DFT results

When gaseous TiF3(OH)⁻ (doublet, anion of: trifluoro(hydroxo)titanium) is calculated with ωB97X-D3(BJ), the zero-point vibrational energy is 0.486 eV, the harmonic wavenumber of the lowest-frequency vibration is 116 cm⁻¹ and the maximum harmonic vibrational wavenumber is 3879 cm⁻¹.
We ran a collision-limit estimate on CCSD(T)//PBE0-D3(BJ) on the gas-phase reaction GeCl → Ge + Cl (remark: not checked against measurements) and found that its log₁₀ of the upper-bound high-pressure-limit rate coefficient in s⁻¹ at 200 °C is -27.2, its log₁₀ of the upper-bound high-pressure-limit rate coefficient in s⁻¹ at 300 °C is -19.9 and its log₁₀ of the upper-bound high-pressure-limit rate coefficient in s⁻¹ at 400 °C is -14.7.
We ran HSE06 + Boltzmann transport with a constant mean free path on β′-CdAg (r2SCAN structure) (remark: the same calculation in r2SCAN missed its lab check; the lattice has imaginary phonons at 295 K in one or more functionals; the mean Hall coefficient's sign depends on the scattering that is assumed) and found that its apparent carrier concentration from the magnitude of the mean Hall coefficient at 295 K is 11.2 ×10²² cm⁻³ and its Hall mobility per nm of mean free path at 295 K is 0.609 cm² V⁻¹ s⁻¹.
We ran optB86b-vdW on r2SCAN geometries on W-site Li (Li(W)) in WSi₂ [I4/mmm, tetragonal] (remark: not checked against measurements; may not be converged with the cell's size) and found that its Li impurity formation energy, referenced to bulk Li and bulk W is 1.99 eV.
When an adlayer of PhMe on Mo(110) (1.75 nm² cell) is calculated with rev-vdW-DF2, the WF at 0.6 per nm² is 4.33 eV, the adsorbate Bader charge, averaged over the adlayer, at 0.6 adsorbates/nm² is -0.91 e, the WF at 1.1 per nm² is 3.99 eV, the adsorbate Bader charge, averaged over the adlayer, at 1.1 adsorbates/nm² is -0.99 e, the WF at 1.7 per nm² is 3.63 eV and the adsorbate Bader charge, averaged over the adlayer, at 1.7 adsorbates/nm² is -1.03 e.
We ran HSE06 on r2SCAN+rVV10 geometries on polar orthorhombic (space group No. 29) ZrO₂ co-substituted with La (3.12% of cation sites) and Y (3.12% of cation sites) plus compensating O-site vacancies (1.56% of O sites) (stress-free, one quasi-random Zr30LaYO63 cell, uniform polarization reversal with oxygen crossing the cation planes, through Pbcm) and found that its calculated VBM–CBM gap (at the transition state) is 4.82 eV.
When the (11-20) 180° domain wall in wurtzite InN (the armchair inversion boundary, at -2% biaxial strain across the polar axis) is calculated with r2SCAN+rVV10 (remark: not checked against measurements; one structure has almost no gap; small changes of the gap are unreliable), the calculated VBM–CBM gap (of a single domain, on the supercell's k-mesh) is 0.02 eV, the calculated VBM–CBM gap (with the walls, on the supercell's k-mesh) is 0.07 eV, the VBM shift relative to a single domain is 0.00 eV and the CBO relative to a single domain is 0.06 eV.
We ran r2SCAN on Sb on Si's site next to a vacancy of Ge in zinc-blende SiGe [F-43m] (an ordered alloy, net spin 0 μB at charge -1 and 1 μB at charge -2) (remark: it has rearranged away from the named sites; the same atoms are lower as another defect; such values missed their lab check) and found that its Franck–Condon relaxation energy in charge state -2 after a vertical transition from charge state -1 is 0.22 eV.